Computed values

- amorphous Si3N4 with 4.3 NH2 and 4.3 NH per nm², reaction N-H* + ZrCl4 → N-ZrCl3* + HCl, 1.16 nm² cell, gas at 10 Pa: transition-state theory on r²SCAN+rVV10 (remark: not checked against measurements; its edge-sharing tetrahedra may be unusually reactive; one patch of a glass that a learned potential made; the slab has a lower form; with estimated vibrations) Arrhenius activation energy for product desorption into the gas phase at 250 °C 0.38 eV, log10 of the prefactor of desorption of the gaseous product in s⁻¹ at 250 °C 15.3, log10 of the rate coefficient for desorption of the gaseous product in s⁻¹ at 250 °C 11.6
- amorphous SiO₂ surface bearing 4.1 OH groups per nm², reaction Mo(cht)(CO)3 → Mo(cht)(CO)2* + CO (Mo(cht)(CO)3 = tricarbonyl(cycloheptatriene)molybdenum) at a full inhibitor layer of bis(dimethylamino)dimethylsilane (bound by SiMe2(NMe2)2 + H* → SiC4H12N* + C2H7N; 2.1 per nm²), less one molecule per cell,, 1.45 nm² cell, gas at 10 Pa: transition-state theory on ωB97M-V//r²SCAN+rVV10 (remark: not checked against measurements; one patch of a glass that a learned potential made; the reference layer relaxed to a lower form; the separated products may be too high; the slab has a lower form; with estimated vibrations) Arrhenius activation energy for product desorption into the gas phase at 250 °C 0.45 eV, log10 of the rate coefficient for desorption of the gaseous product in s⁻¹ at 250 °C 9.2
- amorphous HfO₂ surface bearing 6.7 OH groups per nm², reaction O-H* + HfCl4 → O-HfCl3* + HCl at a full inhibitor layer of hexanethiol (bound by HexSH + OH* → C6H13S* + H2O; 4.2 per nm²), less one molecule per cell,, 1.19 nm² cell, gas at 10 Pa: transition-state theory on ωB97M-V//r²SCAN+rVV10 (remark: not checked against measurements; one patch of a glass that a learned potential made; the separated products may be too high; with estimated vibrations) Arrhenius activation energy for product desorption into the gas phase at 250 °C 0.20 eV, log10 of the rate coefficient for desorption of the gaseous product in s⁻¹ at 250 °C 12.3
- amorphous Al₂O₃ surface bearing 7.2 OH groups per nm², reaction [C6H13S]* + MoCl5 → Cl* + [C6H13S]MoCl4 at a full inhibitor layer of hexanethiol (bound by HexSH + OH* → C6H13S* + H2O; 4.5 per nm²), less one molecule per cell,, 1.11 nm² cell, gas at 10 Pa: transition-state theory on HSE06-D3(BJ)//r²SCAN+rVV10 (remark: not checked against measurements; in the adsorbed product the ligand only bridges to the surface; one patch of a glass that a learned potential made; the separated products may be too high; the slab has a lower form; with estimated vibrations) Arrhenius activation energy for product desorption into the gas phase at 400 °C 1.68 eV, log10 of the rate coefficient for desorption of the gaseous product in s⁻¹ at 400 °C 8.9